Within r2SCAN+rVV10, Cl/Si(100)-p(2×2) (bare surface, buckled dimers) (0.85/nm² coverage) (remark: this method missed its lab check) is found to have an adsorption energy (negative if bound) of -4.05 eV and an adsorption energy (against half a free Cl2 molecule) of -2.74 eV.

OH on fully dehydroxylated α-quartz SiO2(0001), closed by siloxane bridges (molecularly adsorbed at 0.70 per nm²) was studied in r2SCAN+rVV10 (remark: not checked against measurements; a bond of the surface opens), where its adsorption energy (negative if bound) equals -1.00 eV.

Within rev-vdW-DF2, SiBr3CH3 adsorbate on the silicon-terminated (112) face of tetragonal-phase WSi2 (remark: this method missed its lab check) is found to have an adsorption energy (negative if bound) of -0.52 eV and a formation energy (against CH4(g), SiH4(g), HBr(g) and H2(g)) of -2.77 eV.

Within rev-vdW-DF2, atomically adsorbed oxygen on bare β-Mo2N(001) (0.69/nm² coverage) (remark: the same calculation in r2SCAN+rVV10 missed its lab check; the surface is metastable, as it has a lower form) is found to have an adsorption energy (negative if bound) of -6.31 eV and an adsorption energy (against half a free O2 molecule) of -3.23 eV.

C2H4 adsorbed on bare monoclinic HfO2(-111) (coverage 0.76 per nm², intact) was studied in ωB97M-V//r2SCAN+rVV10, where its adsorption energy (negative if bound) equals -0.69 eV.

RuO4 adsorbed on bare anatase TiO2(101) (coverage 0.86 per nm², intact) was studied in r2SCAN+rVV10 (remark: not checked against measurements), where its adsorption energy (negative if bound) equals -0.84 eV.

Within RPA@PBEsol//r2SCAN+rVV10, SiH4 adsorbed on bare TiN(100) (coverage 0.86 per nm², intact) (remark: not checked against measurements) is found to have an adsorption energy (negative if bound) of -0.51 eV.

WCl5 on β-Si3N4(0001) (6.0 F/nm², 6.0 NH/nm²) (molecularly adsorbed at 0.67 per nm²) was studied in HSE06-D3//r2SCAN+rVV10 (remark: not checked against measurements), where its adsorption energy (negative if bound) equals -0.78 eV.

O3 adsorbed on hydroxylated α-Al2O3(0001), with 15.3 bridging OH per nm² (coverage 0.73 per nm², intact) was studied in HSE06-D3//r2SCAN+rVV10 (remark: not checked against measurements; the gap nearly closes, so it's sensitive to the cell and method), where its adsorption energy (negative if bound) equals -0.26 eV.

Within RPBE//rev-vdW-DF2, HCOOH on Ru(0001) in the presence of preadsorbed EtCp (1.9 ligands/nm²) (in-plane cell area 1.59 nm²) (remark: the same calculation in rev-vdW-DF2 missed its lab check on clean surfaces) is found to have an adsorption energy (negative if bound) of 0.10 eV.

Within HSE06-D3//r2SCAN+rVV10, benzaldehyde adsorbed on bare Cu2O(111) (molecularly adsorbed at 0.81 per nm²) is found to have an adsorption energy (negative if bound) of -1.46 eV.

Within rev-vdW-DF2, thiophene adsorbed on bare RuO2(110) (molecularly adsorbed at 0.85 per nm²) (remark: the same calculation in r2SCAN+rVV10 missed its lab check) is found to have an adsorption energy (negative if bound) of -2.07 eV.

Within RPBE-D3//r2SCAN+rVV10, adsorbed WCl5 on the Si0.5Ge0.5(100)-2×1 surface with singly H-terminated dimers (one H per dimer atom) (molecularly adsorbed at 0.82 per nm²) (remark: not checked against measurements; one random arrangement of the alloy) is found to have an adsorption energy (negative if bound) of -0.90 eV.

the H2S adsorption complex on clean Re(0001) (molecularly adsorbed at 0.95 per nm²) was studied in rev-vdW-DF2 (remark: the same calculation in r2SCAN+rVV10 missed its lab check; at best metastable, as a reacted form is lower in r2SCAN+rVV10), where its adsorption energy (negative if bound) equals -1.08 eV.

Within RPBE, atomic H adsorbed on Mo(110), with half a layer of O in threefold hollows (2×1) (0.89/nm² coverage) (remark: not checked against measurements) is found to have an adsorption energy (negative if bound) of -2.55 eV and an adsorption energy (against half a free H2 molecule) of -0.26 eV.

EtCpH adsorbed on Ni/Si-terminated NiSi(010) (axes b < a < c) (EtCpH: 1-ethylcyclopentadiene) was studied in rev-vdW-DF2 (remark: this method missed its lab check), where its adsorption energy (negative if bound) equals -2.44 eV and its formation energy (against CH4(g) and H2(g)) equals 4.67 eV.

Within r2SCAN+rVV10, pyrrole adsorbed on bare cubic TaN(100), distorted (molecularly adsorbed at 0.65 per nm²) (remark: this method missed its lab check; the thin slab distorts; the surface is metastable, as it has a lower form) is found to have an adsorption energy (negative if bound) of -2.02 eV.

Within rev-vdW-DF2, the C2H6 adsorption complex on clean W(110) (molecularly adsorbed at 0.88 per nm²) (remark: the same calculation in r2SCAN+rVV10 missed its lab check) is found to have an adsorption energy (negative if bound) of -0.25 eV.

fluorine adatom on fluorine-precovered iridium (211) (5.5 × 10¹⁴ preadsorbed atoms/cm²) (in-plane cell area 1.09 nm²) was studied in optB88-vdW//rev-vdW-DF2 (remark: the same calculation in rev-vdW-DF2 missed its lab check on clean surfaces), where its adsorption energy (negative if bound) equals -3.45 eV and its change in adsorption energy from the clean surface (positive if weaker) equals 0.77 eV.

Within HSE06-D3//r2SCAN+rVV10, Mo(CO)6 adsorbed on hydroxylated hexagonal La2O3(0001), with 10.0 OH per nm² (coverage 0.83 per nm², intact) (remark: not checked against measurements; one of several forms of this termination; the surface is metastable, as it has a lower form; a bond of the surface opens) is found to have an adsorption energy (negative if bound) of -1.58 eV.

SrO-terminated tetragonal SrTiO3(001), hydroxylated with 3.3 two-Sr-bridging OH and 3.3 lattice OH per nm², with HfCl4 adsorbed (molecularly adsorbed at 0.83 per nm²) was studied in r2SCAN+rVV10 (remark: not checked against measurements; the real surface's reconstruction is left out; the surface is metastable, as it has a lower form; a bond of the surface opens), where its adsorption energy (negative if bound) equals -4.20 eV.

MoF6 on amorphous Si2N2O with NH2, OH and NH surface densities of 1.7, 3.4 and 3.4 nm⁻² (molecularly adsorbed at 0.85 per nm²) was studied in HSE06-D3//r2SCAN+rVV10 (remark: not checked against measurements; one small patch, and a learned potential made the glass; the surface is metastable, as it has a lower form), where its adsorption energy (negative if bound) equals -0.61 eV.

an adsorbed iodine atom on TiSi(210) with Si termination (unit cell with b < c < a) was studied in optB88-vdW//rev-vdW-DF2 (remark: the same calculation in rev-vdW-DF2 missed its lab check), where its adsorption energy (negative if bound) equals -2.70 eV and its formation energy (against HI(g) and H2(g)) equals -1.62 eV.

Within rev-vdW-DF2, Co(CO)3(NO) adsorbed on Si-terminated CoSi2(111) precovered with 2.7 Co per nm² (1.12 nm² cell) (remark: this method missed its lab check on clean surfaces; an adsorbed state may be short-lived; it may split as it lands) is found to have an adsorption energy (negative if bound) of -2.02 eV.

Within r2SCAN+rVV10//rev-vdW-DF2, CH3OH adsorbed on Al-terminated θ-CuAl2(001) (remark: the same calculation in rev-vdW-DF2 missed its lab check) is found to have an adsorption energy (negative if bound) of -0.90 eV and a formation energy (against CH4(g), H2O(g) and H2(g)) of 0.38 eV.

atomic H adsorbed on a-InGaZnO4 with 6.9 OH nm⁻² (0.86/nm² coverage) was studied in rev-vdW-DF2//r2SCAN+rVV10 (remark: not checked against measurements; a self-trapped state could be lower; the gap nearly closes, so it's sensitive to the cell and method; one small patch, and a learned potential made the glass; the surface is metastable, as it has a lower form; a bond of the surface opens), where its adsorption energy (negative if bound) equals -2.82 eV and its adsorption energy (against half a free H2 molecule) equals -0.39 eV.

Within optB88-vdW//rev-vdW-DF2, SiF2 adsorbed on Si-terminated hexagonal MoSi2(10-11) (remark: the same calculation in rev-vdW-DF2 missed its lab check) is found to have an adsorption energy (negative if bound) of -2.11 eV and a formation energy (against HF(g), SiH4(g) and H2(g)) of -3.30 eV.

atomic Cl adsorbed on Ge(111), with one Cl on each top Ge atom (coverage 0.80 per nm²) was studied in RPBE-D3//r2SCAN+rVV10 (remark: not checked against measurements; a self-trapped state could be lower; the gap nearly closes, so it's sensitive to the cell and method; a bond of the surface opens), where its adsorption energy (negative if bound) equals -1.07 eV and its adsorption energy (against half a free Cl2 molecule) equals 0.23 eV.

AlHI2/RuAl(100) (Al-terminated) was studied in r2SCAN+rVV10//rev-vdW-DF2 (remark: the same calculation in rev-vdW-DF2 missed its lab check), where its adsorption energy (negative if bound) equals -3.01 eV and its formation energy (against Al(s), HI(g) and H2(g)) equals -4.46 eV.

Within RPA+rSE@PBEsol//r2SCAN+rVV10, HF-adsorbed hydroxylated bixbyite In2O3 (111) surface, 3.4 bridging OH groups/nm² (molecularly adsorbed at 0.56 per nm²) (remark: not checked against measurements; at best metastable, as a reacted form is lower in r2SCAN+rVV10) is found to have an adsorption energy (negative if bound) of -0.92 eV.

Within rev-vdW-DF2, the SiCl2 adsorption complex on clean Cu(111) (molecularly adsorbed at 1.14 per nm²) (remark: the same calculation in r2SCAN+rVV10 missed its lab check; at best metastable, as a reacted form is lower in r2SCAN+rVV10) is found to have an adsorption energy (negative if bound) of -1.88 eV.

CO2 adsorbed on Al/Ni-terminated NiAl(110) precovered with 4.3 CO per nm² (0.94 nm² cell) was studied in r2SCAN+rVV10//rev-vdW-DF2 (remark: the same calculation in rev-vdW-DF2 missed its lab check on clean surfaces), where its adsorption energy (negative if bound) equals -0.91 eV and its change in adsorption energy from the clean surface (positive if weaker) equals -0.03 eV.